DFT results

A (10-10)-oriented surface of PtCu5 intermetallic (P-3m1) (6.8 Å slab) was studied in PBEsol, where its N(E) within ~0.2 eV of E_F equals 0.415 states/eV per atom. Within optB86b-vdW, a sheet of ordered CdI1.5Cl0.5 (R-3m) (3L) is found to have a computed VBM–CBM gap of 2.0 eV. Al2Ga2MgZnO8 (Imm2) was studied in PBEsol, where its incompressibility equals 188 GPa. Experimentally, Sr (Fm-3m) has a work function of 2.74 eV (mean of literature values, surface cleanliness less certain). A (10-10)-oriented surface of hcp Sr (P6_3/mmc) (7.2 Å slab) was studied in PBEsol, where its electron work function equals 2.6 eV. A neutral missing nitrogen atom in r-BN (nitrogen-rich, 50 atoms/cell) was studied in MACE-MPA-0 (machine-learned potential) (remark: doubtful: it includes the strain energy of another functional's geometry), where its E_f equals 6.4 eV. Zn3Pb intermetallic (Pm-3m) was studied in r2SCAN (remark: doubtful: it includes the strain energy of another functional's geometry), where its mixing energy relative to Pb and Zn in the Fm-3m structure equals 243.9 meV/atom. Within SevenNet-l3i5 (machine-learned potential), Ba3Ti2NbO9 (P-3m1) is found to have a cell volume per atom of 14 Å³ per atom. Vanadium-site lead in titanium vanadium oxide TiVO3 (R3c) (doped with 25% lead) was studied in r2SCAN (remark: not the ground state), where its total magnetization of the cell equals 8.999 μB and its maximum spin magnetic moment on a single atom equals 2.397 μB. Oxygen-site fluorine (4-fold site) in strontium niobium oxide SrNbO3 (C2/m) (1 in every 18 substituted) was studied in LDA, where its a-axis length equals 7.926 angstrom, its b lattice parameter equals 7.935 angstrom, its cell parameter along the c axis equals 4.020 angstrom, its ⟨d_NN⟩ (dopant site, 2-fold coordination) equals 2.132 angstrom and its atomic volume change ΔΩ/Ω_0 equals 0.659 %. Within PBE+D3(BJ), a sheet of Sb2Se2Te (R3m) (3L) (remark: doubtful) is found to have a conduction band minimum below the vacuum level of 4.2 eV. A neutral missing lead atom (site 2 of 3) in lead titanium tin oxide Pb3Ti2SnO9 (Pm) (30-site supercell) was studied in PBEsol, where its average outward displacement of the defect's nearest neighbors equals 0.214 angstrom and its maximum atomic displacement in the host lattice equals 0.584 angstrom. A (010)-oriented surface of magnesium cadmium zinc telluride MgCdZn2Te4 (Cm) (8.8 Å slab) was studied in LDA, where its computed VBM–CBM gap equals 1.8 eV. A (110)-oriented surface of Ti2Ag intermetallic (I4/mmm) (12.1 Å slab) was studied in PBE (remark: doubtful: it includes the strain energy of another functional's geometry), where its γ_surf equals 1.8 J m⁻². A (110) film of titanium silicide TiSi (thickness ~7 Å, B replacing the outermost Si atoms) was studied in PBE, where its computed VBM–CBM gap equals 0.0 eV. A neutral missing antimony atom (next to 3 Se and 3 Te) in a sheet of GeSb2SeTe3 (28-site supercell) was studied in PBE (remark: doubtful), where its electron work function equals 4.8 eV. The (110) surface of PdAu (P4/nmm) (4.0 Å film) was studied in r2SCAN, where its computed VBM–CBM gap equals 0.0 eV. Within PBE+rVV10L, a (110)-oriented surface of scandium tantalum gallium arsenide ScTaGa2As2 (F222) (8.8 Å slab) (remark: doubtful: it includes the strain energy of another functional's geometry) is found to have a γ_surf of 0.9 J m⁻². Within PBE, silicon-site antimony (site 3 of 5) in ordered Ge0.375Si0.625 (P3m1) (1 in every 20 substituted) (remark: doubtful: it includes the strain energy of another functional's geometry) is found to have an energy of substitution of 0.9 eV. Within HSE06@PBE, a (11-20) film of GaAlSbBi (about 9 Å thick (on the ordered crystal's own axes), with As for the outermost Bi) is found to have a conduction band minimum below the vacuum level of 3.8 eV. A (111)-oriented surface of L12 PdPt3 (4.6 Å slab) was studied in LDA (remark: doubtful), where its N(E) within ~0.2 eV of E_F equals 2.127 states/eV per atom. Within HSE06, the (11-20) surface of TiSiC2 (P3m1) (8.1 Å film) is found to have a VBM depth below vacuum of 4.7 eV. A sheet of TaSeS was studied in PBE (remark: doubtful), where its N(E) within ~0.4 eV of E_F equals 0.623 states/eV per atom. Within PBE+D3(BJ), the hafnium telluride HfTe3 (P2_1/m) is found to have a cell volume per atom of 28 Å³ per atom. Within r2SCAN, Ba6N2BiSb (P-6m2) is found to have a highest zone-center phonon frequency of the computed cell of 444.5 cm-1 and an energy of mixing ΔE_mix (reference states: Ba3NSb and Ba3NBi, both in space group P63/mmc) of 0.786 meV/atom.